Task: estimate the PET-MAD-S 1.6 (machine-learned potential) result for Sc4AsSb2Bi (space group P2/m).
Answer: lowest optical phonon frequency at Γ (imaginary shown as negative) 58.33 1/cm

Task: estimate the DFT-PBEsol result for PbNb2S6 (space group P-31m, No. 162).
Answer: lowest optical phonon frequency at Γ (imaginary shown as negative) -108.7 1/cm

Task: estimate the DFT-PBEsol result for Nb4WCr3N4 (space group Amm2, No. 38).
Answer: lowest optical phonon frequency at Γ (imaginary shown as negative) 130.6 1/cm

Q: What does DFT (LDA) give for PbZrS3 (space group Pm-3m, No. 221)?
A: The lowest optical phonon frequency at Γ (imaginary shown as negative) is -130.9 1/cm.

Task: estimate the DFT-HSE06 result for BaIn6Si2 (space group P4/mmm, No. 123).
Answer: lowest optical phonon frequency at Γ (imaginary shown as negative) 24.41 1/cm

Q: What does MACE-MPA-0 (machine-learned potential) give for Cd2HgZnS4 (space group Pm, No. 6)?
A: The lowest optical phonon frequency at Γ (imaginary shown as negative) is 23.93 1/cm.

Task: estimate the SevenNet-l3i5 (machine-learned potential) result for Fe9CoPt2 (space group C2/m).
Answer: lowest optical phonon frequency at Γ (imaginary shown as negative) 23.59 1/cm

Q: What does PET-OMat-S (machine-learned potential) give for Pt3AgCu4 (space group P2/m)?
A: The lowest optical phonon frequency at Γ (imaginary shown as negative) is 62.00 1/cm.